PBE run on zinc-blende AlAs (F-43m), (110) surface, 6.1 Å film finished: ionization energy = 5.4 eV; vs expt.: AlAs (F-43m): ionisation energy = 6 eV
PBE run on CsCl-type CsI, (110) slab, 9.6 Å film finished: ionization energy = 4.9 eV; vs expt.: CsI (Pm-3m): ionisation energy = 6.4 eV (photoemission threshold)